First-principles data

| formula | symmetry | case | theory | distance from the C atom to its nearest neighbour, P (charge +1) [Å] | displacement of the C atom from the lattice site (charge +1) [Å] | distance from the C atom to its nearest neighbour, P (charge 0) [Å] | displacement of the C atom from the lattice site (charge 0) [Å] | distance from the C atom to its nearest neighbour, P (charge -1) [Å] | displacement of the C atom from the lattice site (charge -1) [Å] |
|---|---|---|---|---|---|---|---|---|---|
| InAlP2 | P-4m2, No. 115 | carbon-on-aluminum substitution | HSE06 hybrid DFT | 1.98 | 0.00 | 1.86 | 0.62 | 1.81 | 0.83 |